{"formula": "Cd2SSe", "sg": "P4/mmm, #123", "xc": "PET-OMAD-S (machine-learned potential)", "volume [Å³ per atom]": 21.1}
{"formula": "IrGe", "sg": "Pnma, #62", "case": "(010) surface, slab thickness = 5.3 Å", "xc": "r2SCAN meta-GGA", "density of states within about 0.2 eV of the Fermi level [states/eV per atom]": 0.415}
{"formula": "CsAg2Cl2Br", "sg": "P21/m", "xc": "DFT (PBEsol)", "energy of formation [eV per atom]": -0.97}
{"formula": "Cu2Al3", "case": "(0001)-oriented film, thickness ~10 Å, Sn replacing the outermost Al atoms", "xc": "DFT (PBEsol)", "mean distance to the nearest neighbour [Å]": 2.515, "height between the outermost atoms [Å]": 9.189, "distance from a replaced site to the nearest atom of the rest of the film [Å]": 2.749}